Calculated properties

Crystal; Space group; System; Method; Remark; CBM depth below vacuum [eV]
LiNbO3-type magnesium titanium trioxide(11-20) surface; R3c; 10.1 Å thick film; vdW-DF3-opt1; -; 4.23
Tl2WCl4Br2; C2/m; (001) surface, 11.4 Å film; HSE; doubtful; 4.62
FrVTe2; C2/c; (001) surface, 5.6 Å film; r²SCAN; -; 3.76
ordered CdSe0.5Te0.5(100) surface; P4/nmm; 8.3 Å thick film; r²SCAN; -; 3.75